{"formula": "SrAuZn", "sg": "P-6m2", "xc": "r2SCAN", "unscreened intraband plasma energy [eV]": 5.59, "lowest unscreened intraband plasma energy over electric-field directions [eV]": 4.30, "lowest plasmon excitation energy [eV]": 4.21, "energy width of the transparent range above the plasmon [eV]": 0.00, "plasmonic quality factor −ε1/ε2 at 633 nm": 0.54, "solar absorptance αs (opaque) [%]": 32}
{"formula": "Y5Pd2Al4", "sg": "Pbam", "xc": "r2SCAN", "unscreened intraband plasma energy [eV]": 2.70, "lowest unscreened intraband plasma energy over electric-field directions [eV]": 1.52, "lowest plasmon excitation energy [eV]": 13.16, "plasmonic quality factor −ε1/ε2 at 633 nm": 0.03, "solar absorptance αs (opaque) [%]": 43, "luminous transmittance of a 10 nm thick film [%]": 24}
{"formula": "Cu₈Zn", "sg": "I4/mmm, tetragonal", "xc": "r2SCAN", "unscreened intraband plasma energy [eV]": 8.46, "lowest unscreened intraband plasma energy over electric-field directions [eV]": 8.28, "lowest plasmon excitation energy [eV]": 10.39, "plasmonic quality factor −ε1/ε2 at 633 nm": 2.4, "solar absorptance αs (opaque) [%]": 17, "luminous transmittance of a 10 nm thick film [%]": 44}
{"formula": "Sr₂CaMg₉", "sg": "R-3m, rhombohedral", "xc": "r2SCAN", "unscreened intraband plasma energy [eV]": 4.50, "lowest unscreened intraband plasma energy over electric-field directions [eV]": 4.33, "lowest plasmon excitation energy [eV]": 9.79, "plasmonic quality factor −ε1/ε2 at 633 nm": 1.2, "solar absorptance αs (opaque) [%]": 23, "luminous transmittance of a 10 nm thick film [%]": 35}
{"formula": "PuZnPN", "sg": "R-3m", "xc": "r2SCAN", "unscreened intraband plasma energy [eV]": 1.44, "lowest unscreened intraband plasma energy over electric-field directions [eV]": 0.98, "lowest plasmon excitation energy [eV]": 16.37, "solar absorptance αs (opaque) [%]": 63, "luminous transmittance of a 10 nm thick film [%]": 52, "width of the hyperbolic frequency range [eV]": 0.00}
{"formula": "MgCo₃Si₇", "sg": "R-3c, rhombohedral", "xc": "r2SCAN", "unscreened intraband plasma energy [eV]": 2.94, "lowest unscreened intraband plasma energy over electric-field directions [eV]": 2.64, "lowest plasmon excitation energy [eV]": 20.37, "solar absorptance αs (opaque) [%]": 49, "luminous transmittance of a 10 nm thick film [%]": 17, "width of the hyperbolic frequency range [eV]": 0.00}
{"formula": "Y5IrZn4", "sg": "P4/mmm", "xc": "r2SCAN", "unscreened intraband plasma energy [eV]": 4.06, "lowest unscreened intraband plasma energy over electric-field directions [eV]": 3.17, "lowest plasmon excitation energy [eV]": 12.82, "plasmonic quality factor −ε1/ε2 at 633 nm": 0.07, "solar absorptance αs (opaque) [%]": 46, "luminous transmittance of a 10 nm thick film [%]": 31}
{"formula": "Hf₂Ir₅Pt", "sg": "Pbam, orthorhombic", "xc": "r2SCAN", "unscreened intraband plasma energy [eV]": 4.71, "lowest unscreened intraband plasma energy over electric-field directions [eV]": 4.28, "lowest plasmon excitation energy [eV]": 14.02, "solar absorptance αs (opaque) [%]": 43, "luminous transmittance of a 10 nm thick film [%]": 24, "width of the hyperbolic frequency range [eV]": 0.00}
{"formula": "Y4SiTe2S", "sg": "P2/m", "xc": "r2SCAN+rVV10", "unscreened intraband plasma energy [eV]": 3.50, "lowest unscreened intraband plasma energy over electric-field directions [eV]": 2.48, "lowest plasmon excitation energy [eV]": 16.31, "solar absorptance αs (opaque) [%]": 60, "luminous transmittance of a 10 nm thick film [%]": 48, "width of the hyperbolic frequency range [eV]": 0.38}
{"formula": "CaLa₃Ga₄", "sg": "P4/mmm, tetragonal", "xc": "r2SCAN", "unscreened intraband plasma energy [eV]": 3.62, "lowest unscreened intraband plasma energy over electric-field directions [eV]": 3.54, "lowest plasmon excitation energy [eV]": 11.21, "plasmonic quality factor −ε1/ε2 at 633 nm": 0.14, "solar absorptance αs (opaque) [%]": 38, "luminous transmittance of a 10 nm thick film [%]": 17}
{"formula": "MgNi₄Sn", "sg": "F-43m, cubic", "xc": "r2SCAN", "unscreened intraband plasma energy [eV]": 4.15, "lowest plasmon excitation energy [eV]": 15.42, "plasmonic quality factor −ε1/ε2 at 633 nm": 0.61, "solar absorptance αs (opaque) [%]": 35, "luminous transmittance of a 10 nm thick film [%]": 33, "mean imaginary dielectric constant ε₂ due to interband transitions at wavelengths of 800 to 2500 nm": 50}
{"formula": "Mg₃Cu₄Ga₄", "sg": "Immm, orthorhombic", "xc": "r2SCAN", "unscreened intraband plasma energy [eV]": 6.16, "lowest unscreened intraband plasma energy over electric-field directions [eV]": 5.15, "lowest plasmon excitation energy [eV]": 13.59, "plasmonic quality factor −ε1/ε2 at 633 nm": 0.92, "solar absorptance αs (opaque) [%]": 25, "luminous transmittance of a 10 nm thick film [%]": 19}